DFT results

Cu9In11Se20 in I-4 / r2SCAN+rVV10 / interband spacing to the next-higher band at the electron band edge: 0.59 eV / minimum energy spacing between the highest and second-highest valence bands near the band edge: 0.90 eV / lowest hole effective mass in any crystal direction: 2.05 m_0 / maximum eigenvalue of the hole effective-mass tensor: 2.66 m_0 / depth of the highest opposite-spin valence state below the valence band maximum: 0.00 eV / separation ΔE between the top valence band and the next lower band at the hole band edge: 1.28 eV